{"compound": "ZrCs₂Br₃Cl₃", "space_group": "P1", "method": "PET-OMAD-S (machine-learned potential)", "bulk modulus K [GPa]": 11}
{"compound": "AgNaBeSiSe₄", "space_group": "I4̄", "system": "uniaxial [110] strain of -0.8%", "method": "PBEsol", "volume [Å³/atom]": 22}
{"compound": "CuPd₂Hf", "space_group": "I4/mmm", "method": "r2SCAN", "volume [Å³/atom]": 15}
{"compound": "L12 Pt₃Fe", "system": "uniaxial [110] strain of -1.5%", "method": "HSE06", "remark": "not the ground state", "calculated band gap [eV]": 0.0}